{"formula": "the reaction HfF3* → HfF2* + F* on Hf/N-terminated HfN(100)", "xc": "harmonic transition-state theory on RPBE//rev-vdW-DF2", "log10 of the rate constant of the forward reaction in s⁻¹ at 200 °C": -0.5, "log10 of the rate constant of the forward reaction in s⁻¹ at 300 °C": 1.7, "log10 of the rate constant of the forward reaction in s⁻¹ at 400 °C": 3.3, "log10 of the reverse rate coefficient in s⁻¹ per surface site at 300 °C, for unit coverages of the reacting species": 4.3}
{"formula": "transition state for diffusion of C into the Si-terminated C49-TiSi2(021) surface", "case": "axes a < c < b, 1.2 C atoms/nm², between its most stable site on the surface and that up to 2.37 Å deep", "xc": "rev-vdW-DF2", "remark": "the real surface would probably be partly covered by its own adatoms", "lower of the two C vibrational frequencies perpendicular to the path (host atoms fixed) [cm⁻¹]": 482, "larger of the two carbon normal-mode frequencies transverse to the reaction path with the host immobilized [cm⁻¹]": 533}
{"formula": "CoSi", "sg": "P213", "case": "random distribution of B on the Si sublattice, defect site fraction 12.0/100 overall, 24% on Si sites, spin-polarized with FM initial guess", "xc": "DFT (PBEsol)", "typical nearest-neighbour B–B separation [Å]": 2.66, "typical nearest-neighbor distance from B to Si [Å]": 2.57, "typical nearest-neighbor distance from B to Co [Å]": 2.11, "typical nearest-neighbour Si–Si separation [Å]": 2.63, "typical nearest-neighbor distance from Si to Co [Å]": 2.24, "typical nearest-neighbour Co–Co separation [Å]": 2.56}
{"formula": "hydroxylated anatase TiO2(001) (4.7 terminal OH nm⁻²)", "case": "reaction O-H* + Ti(OEt)4 → O-Ti(OEt)3* + EtOH (first ligand exchange), surface supercell of 1.28 nm²", "xc": "r2SCAN+rVV10", "remark": "this method missed its lab check on barriers; no saddle was found; other bonds change too; the barrier from the intact adsorbed state is unknown; the path ends above the lowest product, and the step's own rise may be far lower; the path is probably at a poor site", "max(Ej − Ei) over all states i and later states j of the reaction path, including the desorbed state [eV]": 0.69}
{"formula": "antipolar orthorhombic (Pbca) ZrO2 with Ca on 3.12% of the cation sites, compensating vacancies on 1.56% of the O sites and uncompensated vacancies on 3.12% of the O sites", "case": "stress-free, one quasi-random Zr31CaO61 cell", "xc": "r2SCAN+rVV10", "remark": "not checked against measurements", "short lattice constant of the pseudocubic cell [Å]": 5.035, "middle pseudocubic lattice parameter [Å]": 5.084, "longest pseudocubic lattice parameter [Å]": 5.260}
{"formula": "aqueous cleavage of the Si-O bond of Si(OH)3-OH by water (helped by ethylenediamine)", "case": "1 M etchant, 3 more waters treated explicitly, associative channel", "xc": "ωB97M-V/SMD//B3LYP-D4", "remark": "this method missed its lab check", "gas-phase electronic contribution to the activation free energy at 25 °C [kJ mol⁻¹]": 12.9, "continuum solvation contribution to ΔG‡ at 25 °C [kJ mol⁻¹]": -25.6, "zero-point correction to the Gibbs free energy barrier at 25 °C [kJ mol⁻¹]": 9.9, "thermal enthalpy component of the free energy barrier at 25 °C [kJ mol⁻¹]": -4.3, "−TΔS‡ at 25 °C [kJ mol⁻¹]": 58.4}
{"formula": "(-111) facet of monoclinic HfO2 hydroxylated to 2.3 terminal and 2.3 bridging OH sites per nm²", "case": "band of the Hf-O stretch of OH bonded to Hf (one mode per cell) at the reacting site before the step O-H* + TiCl4 → O-TiCl3* + HCl, simulation cell of 1.3 nm²", "xc": "DFT (PBEsol)", "remark": "not checked against measurements; less sure, as it couples to atoms that were held", "surface-normal component of the infrared intensity per cell [km/mol]": 23}
{"formula": "amorphous InGaZnO_x (In/Ga/Zn molar ratio 10/1/1)", "case": "In atom (bonded to 5 O; 3.53 Å from the defect) at an O vacancy (charge 0; the missing O was bonded to 2 In and 1 Ga; nearest metals Ga at 1.5 Å, In at 1.6 Å, In at 2.3 Å, In at 3.2 Å and In at 3.5 Å)", "xc": "HSE06 on r2SCAN geometries", "remark": "such values missed their lab check, which had only other elements; a learned potential made the glass", "QCC C_Q for In-115 [MHz]": -230}
{"formula": "(N_O + F) near the a-SiO2/a-InGaZnO4 interface (model 2)", "case": "3.5 Å into the a-InGaZnO4 from interface 1", "xc": "HSE06 hybrid DFT", "remark": "one site in one model; includes a wider rearrangement of the stack; an unsure charge correction; not checked against measurements", "binding energy (positive if bound) relative to interstitial F 7.0 Å into the amorphous InGaZnO4, Fermi level at mid-gap of amorphous InGaZnO4 [eV]": 0.72}
{"formula": "gaseous CoCp(vtms)⁺", "case": "quartet, cation of: (cyclopentadienyl)(vinyltrimethylsilane)cobalt", "xc": "ωB97M-V//ωB97X-D3(BJ)", "remark": "a ground state's spin is unsure", "electronic spin-state splitting E_doublet − E_quartet [eV]": 0.01}
{"formula": "TiN(111), with a full layer of NH in the places of the next N", "case": "C atom (in C2H5Zn; bonded to 2 H, C and Zn) of the adsorbed product of the step N-H* + ZnEt2 → N-ZnEt* + C2H6, coverage 1.08 per nm²", "xc": "r2SCAN on r2SCAN+rVV10 geometries", "remark": "an idealized termination; the product may have lower forms", "ground-state partial charge on C from Bader analysis [e]": -0.30}
{"formula": "TiN(111)/o-Hf0.5Zr0.5O2/TiN(111) capacitor with 5.6 excess O atoms/nm²", "case": "Ti atom (bonded to 5 N at 2.04 to 2.15 Å and 1 O at 2.23 Å; bonded to the added O; 2.3 Å into the electrode from the electrode's outer plane that the polarization points towards) at O on N's site (3.5 Å into the electrode from the electrode's outer plane that the polarization points towards) in a stack", "xc": "PBEsol ΔSCF on r2SCAN geometries", "remark": "atoms' shifts narrowly missed their lab check; one small model of the interface; the oxide has a head-to-head domain wall", "Fermi-level-referenced Ti 2p3/2 binding energy (calibrated with one measured line) [eV]": 455.53, "Ti 2p BE shift vs. the mean BE inside the defect-free electrode [eV]": -0.06, "Ti 2p initial-state shift with respect to the average binding energy in the electrode interior of the defect-free stack [eV]": -0.05, "contribution of final-state effects to the titanium 2p XPS shift from the mean peak position inside the electrode of the defect-free system [eV]": -0.01}
{"formula": "fragmentation of the cyclic adsorbate C(CH2CH3)(SiI)CHCHCHCH into ethyl-Cp and SiI adspecies on the cobalt/silicon-terminated (110) facet of CoSi2", "xc": "RPBE//rev-vdW-DF2", "remark": "the barrier may be too low, as DFT didn't follow the whole path", "forward barrier Ea,fwd, referenced to the adsorbed reactant [eV]": 0.82}
{"formula": "clean Al(111)", "case": "surface Al atom (bonded to 2 Al, and to 3 F and Cl of the adsorbate; 1.9 Å above the adsorbate-free surface's top heavy atom) beside reacted ClF3 (split into Cl (on Al) and 3 × F (on Al)), areal coverage of 0.91 per square nanometer", "xc": "PBEsol ΔSCF on r2SCAN+rVV10 geometries", "remark": "its lab check passed, but had no case like this; other products may be lower", "Al 2p3/2 core-level binding energy relative to EF (calibrated against one experimental peak) [eV]": 74.33, "Al 2p3/2 relative binding energy (substrate line set to zero) [eV]": 1.69}
{"formula": "the reaction Al(C2H5)F2* → Al(C2H5)F* + F* on Al-terminated D023-ZrAl3(110)", "xc": "harmonic transition-state theory on optB88-vdW//rev-vdW-DF2", "remark": "the same calculation in rev-vdW-DF2 missed its lab check on barriers", "log10 of the rate constant of the forward reaction in s⁻¹ at 200 °C": 8.1, "log10 of the rate constant of the forward reaction in s⁻¹ at 300 °C": 9.0, "log10 of the rate constant of the forward reaction in s⁻¹ at 400 °C": 9.6, "log10 of the reverse rate coefficient in s⁻¹ per surface site at 300 °C, for unit coverages of the reacting species": 11.0, "log10 of the reactive sticking coefficient at 300 °C": 0.0}
{"formula": "breaking of the Si-O bond in a cluster model of SiGe, SiH(GeH3)2-OH, by HF with H3O⁺ participation in the aqueous phase", "case": "associative route in 1 M pre-associated etchant with 3 extra explicit solvent waters", "xc": "PBE0-D3(BJ)/SMD//B3LYP-D4", "remark": "this method missed its lab check; no saddle was found, so a constrained structure stands in for it", "free energy of the second transition state (Si–O bond breaking) relative to the isolated reactants at 25 °C [kJ mol⁻¹]": 23.3}